Q: What does HSEsol give for BaInAuGe2 (barium indium gold germanide) (space group I4mm)?
A: The DOS near EF (about ±0.4 eV) is 0.314 states/eV per atom.